First-principles data

formula  system  theory  remark  result
amorphous ternary oxide containing gallium and zinc in a mole ratio of 1 to 2  O atom (bonded to 1 Ga and 3 Zn; 3.01 Å from the defect) at an O vacancy with one H 2.4 Å away (charge -1; as H on metal; the missing O was bonded to 1 Ga and 3 Zn; the metals nearest to the vacant site are Zn at 1.6 Å, Ga at 1.8 Å, Zn at 2.0 Å, Zn at 2.5 Å and Zn at 3.5 Å)  LAK on r²SCAN geometries  such values missed their lab check; a learned potential made the glass; metals trap two of the electrons, and in HSE06 such forms are almost never as stable as charge +1  ¹⁷O quadrupole coupling C_Q (eQV_zz/h) 1.10 MHz
amorphous ternary oxide containing indium and zinc in a mole ratio of 5 to 1  O atom (bonded to 3 In and 1 Zn; to 1 In and 3 Zn without the defect; 1.55 Å from the defect) at interstitial H (charge -1; as a hydroxyl; nearest metals Zn at 2.4 Å, Zn at 2.4 Å, Zn at 2.5 Å, In at 2.5 Å and In at 3.1 Å)  LAK on r²SCAN geometries  such values missed their lab check; a learned potential made the glass; metals trap two of the electrons, and in HSE06 such forms are almost never as stable as charge +1; includes a lasting rearrangement of the glass  ¹⁷O quadrupole coupling C_Q (eQV_zz/h) 1.68 MHz
amorphous Ga-Zn oxide (Ga:Zn = 2:1)  O atom (bonded to 2 Ga; 2.19 Å from the defect) at an O vacancy holding one H (charge +1; as H on metal; the missing O was bonded to 2 Ga and 1 Zn; nearest metals Ga at 1.8 Å, Zn at 2.1 Å, Ga at 2.7 Å, Ga at 3.6 Å and Ga at 3.6 Å)  HSE06 on r²SCAN geometries  such values missed their lab check; a learned potential made the glass  ¹⁷O quadrupole coupling C_Q (eQV_zz/h) 4.94 MHz
In-Ga-Zn oxide (amorphous, 2:1:1 metal atomic ratio)  O atom (bonded to 2 In and 1 Ga; 3.61 Å from the defect) at an O vacancy holding one H (charge +1; as H on metal; the missing O was bonded to 3 In; nearest metals In at 1.9 Å, In at 2.1 Å, In at 2.3 Å, In at 3.1 Å and Ga at 3.3 Å)  r²SCAN  such values missed their lab check; a learned potential made the glass  ¹⁷O quadrupole coupling C_Q (eQV_zz/h) 5.56 MHz; EFG tensor asymmetry 0.35
In-Ga-Zn oxide (amorphous, 3:2:1 metal atomic ratio)  O atom (bonded to 1 In, 1 Ga and 1 Zn; 3.47 Å from the defect) at interstitial H (charge +1; as a hydroxyl; nearest metals Ga at 2.4 Å, In at 2.6 Å, Ga at 2.7 Å, Ga at 2.7 Å and In at 3.2 Å)  r²SCAN  such values missed their lab check; a learned potential made the glass  ¹⁷O quadrupole coupling C_Q (eQV_zz/h) 4.70 MHz; EFG tensor asymmetry 0.78
amorphous In-Ga oxide (In:Ga = 1:2)  O atom (bonded to 1 In and 2 Ga; 2.65 Å from the defect) at an O vacancy holding two H (charge 0; as two H on metals; the missing O was bonded to 3 Ga; nearest metals Ga at 1.9 Å, Ga at 2.3 Å, Ga at 2.7 Å, Ga at 3.0 Å and Ga at 3.3 Å)  LAK on r²SCAN geometries  such values missed their lab check; a learned potential made the glass; includes a lasting rearrangement of the glass  ¹⁷O quadrupole coupling C_Q (eQV_zz/h) 5.34 MHz
amorphous ternary oxide containing gallium and zinc in a mole ratio of 1 to 1  O atom (bonded to 1 Ga and 3 Zn; 2.93 Å from the defect) at interstitial H (charge -1; as H on metal; nearest metals Zn at 1.6 Å, Ga at 1.8 Å, Zn at 2.4 Å, Ga at 3.0 Å and Zn at 3.1 Å)  r²SCAN  such values missed their lab check; a learned potential made the glass; usually not the lowest form at this charge  ¹⁷O quadrupole coupling C_Q (eQV_zz/h) -2.73 MHz; EFG tensor asymmetry 0.71
In-Ga-Zn oxide (amorphous, 1:1:2 metal atomic ratio)  O atom (bonded to 1 In, 2 Ga and 1 Zn at 1.90 to 2.41 Å), sample 8, generated by quenching, no defect introduced  HSE06 on r²SCAN geometries  such values missed their lab check; a learned potential made the glass  ¹⁷O quadrupole coupling C_Q (eQV_zz/h) 2.29 MHz
In-Ga-Zn oxide (amorphous, 2:3:1 metal atomic ratio)  O atom (bonded to 2 In and 1 Ga; to 3 In without the defect; 2.18 Å from the defect) at an O vacancy (charge +2; the missing O was bonded to 1 In, 1 Ga and 1 Zn; nearest metals Zn at 1.7 Å, Ga at 1.9 Å, In at 2.3 Å, Ga at 3.5 Å and Ga at 3.8 Å)  LAK on r²SCAN geometries  such values missed their lab check; a learned potential made the glass  ¹⁷O quadrupole coupling C_Q (eQV_zz/h) 3.75 MHz
amorphous ternary oxide containing indium and zinc in a mole ratio of 1 to 1  O atom (bonded to 2 In and 2 Zn at 1.93 to 2.26 Å), sample 6, generated by quenching, no defect introduced  HSE06 on r²SCAN geometries  such values missed their lab check; a learned potential made the glass  ¹⁷O quadrupole coupling C_Q (eQV_zz/h) 2.68 MHz
amorphous In-Ga-Zn oxide (In:Ga:Zn = 4:1:1)  O atom (bonded to 3 In and 1 Ga; 2.73 Å from the defect) at an O vacancy (charge +2; the missing O was bonded to 4 In; nearest metals In at 2.0 Å, In at 2.3 Å, In at 2.5 Å, In at 2.6 Å and In at 3.1 Å)  HSE06 on r²SCAN geometries  such values missed their lab check; a learned potential made the glass; includes a lasting rearrangement of the glass  ¹⁷O quadrupole coupling C_Q (eQV_zz/h) 4.05 MHz
In-Ga-Zn oxide (amorphous, 1:4:1 metal atomic ratio)  O atom (bonded to 1 In, 1 Ga and 1 Zn at 1.86 to 2.20 Å), sample 3, generated by quenching, no defect introduced  HSE06 on r²SCAN geometries  such values missed their lab check; a learned potential made the glass; the sign means little, as η is near 1  ¹⁷O quadrupole coupling C_Q (eQV_zz/h) 5.26 MHz